cubic Ag1 Au1 Ni2 (space group Fm-3m), lattice parameters set to Ni2AuSn values by GAM => average DOS within approximately ±0.2 eV of the Fermi level 1.621 states/eV per atom, avg. Fermi velocity vF 1.557 10⁵ m/s, DOS spin polarization near EF -77.73 %, largest atomic spin magnetic moment 0.337 Bohr magnetons
tetragonal Al1 Mn1 Ru1 (space group P4/nmm), lattice parameters set to MnFeAl values by DFT (PBEsol) => average DOS within approximately ±0.2 eV of the Fermi level 0.963 states/eV per atom
AlMo7 (space group P4/mmm) by DFT (PBEsol) => average DOS within approximately ±0.2 eV of the Fermi level 0.743 states/eV per atom, GH 104.0 GPa, Young's modulus (Voigt–Reuss–Hill average) 274.1 GPa, elastic constant C11 394.7 GPa, elastic constant C12 177.2 GPa, elastic constant C13 185.1 GPa
tetragonal Ca1 N1 Pt1 (space group P42/mmc), +3% (110) biaxial strain by mTASK => average DOS within approximately ±0.2 eV of the Fermi level 0.254 states/eV per atom
L12 ZrIr3 by r2SCAN+rVV10 => average DOS within approximately ±0.2 eV of the Fermi level 0.651 states/eV per atom, avg. Fermi velocity vF 5.278 10⁵ m/s
cubic V (space group Pm-3n) by DFT (PBEsol) => average DOS within approximately ±0.2 eV of the Fermi level 1.310 states/eV per atom
trigonal S3 Se2 Sn3 Te1 (space group P3m1) by r2SCAN+D3(BJ) => average DOS within approximately ±0.2 eV of the Fermi level 0.336 states/eV per atom
Mg2ZnTe3 (space group P-3m1) by SCAN => average DOS within approximately ±0.2 eV of the Fermi level 0.156 states/eV per atom
Au2AgPdIn2 (space group P-4m2) by DFT (PBEsol) => average DOS within approximately ±0.2 eV of the Fermi level 0.394 states/eV per atom, elastic constant C11 85.04 GPa, elastic constant C12 108.8 GPa, elastic constant C13 101.6 GPa, elastic constant C33 113.1 GPa, elastic constant C44 24.71 GPa
tetragonal Ag1 Au6 (space group P4/mmm) by r2SCAN+rVV10 => average DOS within approximately ±0.2 eV of the Fermi level 0.228 states/eV per atom
SrMgAg5 (space group I-4m2) by r2SCAN+D3(BJ)-ATM => average DOS within approximately ±0.2 eV of the Fermi level 0.369 states/eV per atom
CuGaW2O6 (space group R3), +1.6% biaxial strain in the (0001) plane by DFT (PBEsol) => average DOS within approximately ±0.2 eV of the Fermi level 0.532 states/eV per atom, strain energy per atom 4.979 meV per atom, ⟨σ∥⟩ (tension positive) 4.578 GPa
tetragonal S3 Sb1 Y4 (space group I4/mmm) by hybrid DFT (HSE06) (remark: doubtful: the average over energy may be far from the value at the Fermi level itself, and can even change the other way) => average DOS within approximately ±0.2 eV of the Fermi level 0.364 states/eV per atom
orthorhombic In4 Sr3 (space group Immm) by WC (remark: doubtful: it relaxed to a cell whose proportions differ from the given one's by over 8%) => average DOS within approximately ±0.2 eV of the Fermi level 0.461 states/eV per atom
Sr2NbO4 (space group I4/mmm), +1% uniaxial strain along [110] by OFR2 => average DOS within approximately ±0.2 eV of the Fermi level 0.415 states/eV per atom, strain energy per atom 0.574 meV per atom, uniaxial stress (tension positive) 1.328 GPa
tetragonal Co1 Sn2 (space group I4/mcm) by MS2 => average DOS within approximately ±0.2 eV of the Fermi level 0.428 states/eV per atom
trigonal Al2 Cu1 Pt3 Y2 (space group P3m1) by DFT-LDA => average DOS within approximately ±0.2 eV of the Fermi level 0.510 states/eV per atom
tetragonal Cd1 Cu1 Pt2 (space group P4mm), lattice parameters set to Pt2AuCu values by DFT (PBEsol) => average DOS within approximately ±0.2 eV of the Fermi level 0.485 states/eV per atom, avg. Fermi velocity vF 6.764 10⁵ m/s, orientationally averaged unscreened plasma frequency 6.654 eV, ħω_p,ab 7.075 eV, ħω_p,c 5.721 eV, directionally averaged resistivity–mean free path product 8.399 10⁻¹⁶ Ω m²
cubic Hf1 Sc1 W4 (space group F-43m) by DFT (r2SCAN) => average DOS within approximately ±0.2 eV of the Fermi level 0.649 states/eV per atom, orientationally averaged unscreened plasma frequency 4.030 eV, directionally averaged resistivity–mean free path product 15.61 10⁻¹⁶ Ω m²
TiAl2 (space group P21/m) by HISS => average DOS within approximately ±0.2 eV of the Fermi level 0.380 states/eV per atom
rhombohedral Mo3 W4 (space group R-3m) by r2SCAN+D3(BJ)+SOC => average DOS within approximately ±0.2 eV of the Fermi level 0.451 states/eV per atom
Cd4SeTe3 (space group Cmmm) by GAM => average DOS within approximately ±0.2 eV of the Fermi level 0.519 states/eV per atom
CsCl-type LiPd (space group Pm-3m), +1% biaxial strain in the (111) plane by TPSS => average DOS within approximately ±0.2 eV of the Fermi level 0.353 states/eV per atom, avg. Fermi velocity vF 7.503 10⁵ m/s, strain energy per atom 0.742 meV per atom, ⟨σ∥⟩ (tension positive) 1.573 GPa
tetragonal Pt1 Ta1 (space group P4/nmm), +1.5% (100) biaxial strain by PBEsol+SOC => average DOS within approximately ±0.2 eV of the Fermi level 0.476 states/eV per atom, avg. Fermi velocity vF 5.496 10⁵ m/s
gamma-TiAl (space group P4/mmm) by MS2 => average DOS within approximately ±0.2 eV of the Fermi level 0.789 states/eV per atom, avg. Fermi velocity vF 4.042 10⁵ m/s
orthorhombic Al2 Hf1 Ta1 (space group Cmmm) by hybrid DFT (HSE06) => average DOS within approximately ±0.2 eV of the Fermi level 0.418 states/eV per atom, avg. Fermi velocity vF 6.567 10⁵ m/s
trigonal As1 Cu1 S1 (space group P-3m1), lattice parameters set to CuAsSe values by optPBE-vdW => average DOS within approximately ±0.2 eV of the Fermi level 0.324 states/eV per atom
rhombohedral Al5 W1 (space group R32), +1.2% [1-100] uniaxial strain by DFT (r2SCAN) => average DOS within approximately ±0.2 eV of the Fermi level 0.249 states/eV per atom, strain energy per atom 1.359 meV per atom, uniaxial stress (tension positive) 2.367 GPa
orthorhombic Ge6 Pd1 Pt1 Sr2 (space group Amm2) by optB86b-vdW+U+SOC => average DOS within approximately ±0.2 eV of the Fermi level 0.329 states/eV per atom
VNbMo4 (space group P-3m1) by DFT (r2SCAN) (remark: doubtful) => average DOS within approximately ±0.2 eV of the Fermi level 0.487 states/eV per atom
SrCu2In5 (space group C2/m) by mBEEF => average DOS within approximately ±0.2 eV of the Fermi level 0.289 states/eV per atom
orthorhombic Ga1 V1 (space group Cmcm), -1.5% (001) biaxial strain by hybrid DFT (HSE06) => average DOS within approximately ±0.2 eV of the Fermi level 0.203 states/eV per atom, avg. Fermi velocity vF 4.316 10⁵ m/s